Compound; Space group; System; Functional; Remark; Result; measured
(11-20) Li2ZrMoO6 surface; R-3, No. 148; 7.6 Å thick film; LDA; -; ionization energy 7.0 eV; -
MnFe5; C2/m, No. 12; -; SevenNet-0 (machine-learned potential); without LO-TO splitting; highest-frequency Γ mode without LO–TO splitting 240 cm-1; -
SnSSe; Cm, No. 8; isolated sheet, layer count 1; PBEsol+D3(BJ); -; cleaving energy 0.6 J m⁻²; -
MgZn2O3; P2_1, No. 4; -; PBEsol; -; "unit-cell parameter a 3.261 Å; lattice parameter b 5.186 Å; c-axis length 8.571 Å"; -
Sc3CuS3TeSe; P-6, No. 174; -; PBE; -; calculated bandgap 1.0 eV; -
AuGaAl; -; (110) surface slab, about 11 Å thick, with indium in place of the outermost aluminum; PBEsol; -; vacuum work function 4.4 eV; -
HfNiSi2; Pmn21; (100) surface, 3.9 Å film; PBE; -; mean density of states in a window of roughly ±0.2 eV centred on EF 0.431 states/eV per atom; -
(001) OsSbS surface; P2_1/c, No. 14; 11.6 Å thick film; r²SCAN; doubtful: it includes the strain energy of another functional's geometry; E_surf 1.4 J m⁻²; -
(100) InGa2N3 surface; Cmc2_1, No. 36; 9.9 Å thick film; PBEsol; -; ionization energy 6.1 eV; -
TiNbFe4; P6_3mc, No. 186; -; LDA; -; net magnetic moment μ 0.1 μ_B/atom; -
2H-MoS2; P63/mmc; neutral Mo interstitial, 24-atom cell; vdW-DF-cx; doubtful; total magnetic moment per cell 0.093 μB; -
(100) Ga3PAsSb surface; Imm2, No. 44; 4.0 Å thick film; revPBE; -; ionization energy 4.6 eV; -
AlWMo; I4mm; (100) surface, 4.8 Å film; optB88-vdW; -; mean density of states in a window of roughly ±0.2 eV centred on EF 1.019 states/eV per atom; -
Pt2STeSe2; P3m1, No. 156; -; r2SCAN+rVV10; doubtful: it includes the strain energy of another functional's geometry; ΔH_mix relative to Pt2SSe3 (P3m1) and Pt2STe3 (P3m1) 25.53 meV atom⁻¹; -
In2PSb; P3m1, No. 156; -; PBE; -; cell volume per atom 31 Å³ per atom; -
Ge2SSe; P2_1/m, No. 11; -; LAK; doubtful: it includes the strain energy of another functional's geometry; enthalpy of formation -0.2 eV/atom; -
Sb2SeSTe; P2/m; Ge substituting for Sb (next to 2 S, 1 Se and 3 Te), 1 in 16; PBE+D3(BJ); doubtful; substitution energy 0.2 eV; -
Si2CGe; R3m; (11-20) surface, 6.7 Å film; PBEsol; -; mean density of states in a window of roughly ±0.2 eV centred on EF 0.335 states/eV per atom; -
NbWTe3S; -; isolated sheet; LDA; -; mean density of states in a window of roughly ±0.4 eV centred on EF 0.641 states/eV per atom; -
4H-niobium diselenide; -; -; PBEsol; doubtful: it includes the strain energy of another functional's geometry; enthalpy of formation -0.9 eV/atom; -
BeNi3Al2; Cmmm; -; LAK; -; mean density of states in a window of roughly ±0.4 eV centred on EF 0.484 states/eV per atom; -
Sn2SiGeO8; Pmmm, No. 47; -; LDA; -; effective mass of electrons 0.22 mₑ; -
(001) rutile vanadium dioxide surface; P4_2/mnm, No. 136; 4.2 Å thick film; PBEsol; -; "mean density of states in a window of roughly ±0.2 eV centred on EF 0.361 states/eV per atom; spin polarization ratio near the Fermi energy 97.61 %; maximum site-projected spin moment 0.760 μB"; -
CdI2-type iron(II) iodide; -; -; rev-vdW-DF2; -; "mean density of states in a window of roughly ±0.4 eV centred on EF 1.031 states/eV per atom; maximum site-projected spin moment 3.339 μB"; ordered moment = 3.7 μB (CdI2 type, for Fe)
iron (Fe); Fm-3m, No. 225; -; MEAM (force field); -; bulk modulus B 172 GPa; Fe (bcc, Im-3m): bulk modulus = 173 GPa
calcium titanium silicate (CaTiSiO5); C2/c, No. 15; neutral Ca vacancy defect (Vac_Ca), 32-atom supercell; PBE; -; "total magnetic moment per cell 2 μB; maximum site-projected spin moment 0.423 μB"; -
Na6S2O8FCl; Fm-3m; neutral S vacancy, 36-atom cell, from the pure elements; PBE+D3; doubtful: it includes the strain energy of another functional's geometry; ΔEf 12.8 eV; -
(11-20) wurtzite zinc selenide surface; -; 8.1 Å thick film; Stillinger-Weber (force field); -; E_surf 0.9 J m⁻²; ZnSe (F-43m): surface energy = 0.6 J/m² ((110) face, fracture energy, fracture experiments)
Ba4ZrSnHf2O12; I4/mmm, No. 139; -; PBE0@PBE; -; calculated bandgap 6.3 eV; -
Pd2GeSi; Pmn2_1, No. 31; -; PBEsol; -; "unit-cell parameter a 3.430 Å; lattice parameter b 5.736 Å; c-axis length 6.176 Å; ρ 8.570 g/cc; ⟨dNN⟩ 2.466 Å; minimum nearest-neighbour distance 2.427 Å"; -
(110) 3C-silicon carbide surface; F-43m, No. 216; H-passivated thin film, t = 13.9 Å; PBE; -; "slab thickness between the outermost non-H nuclei 12.36 Å; smallest separation between two non-hydrogen atoms 1.875 Å"; -
Sc4Co7Ge6; Im-3m, No. 229; Si substitutional on Ge (Si_Ge), 8.33% Si-doped; LDA; -; mean density of states in a window of roughly ±0.4 eV centred on EF 0.587 states/eV per atom; -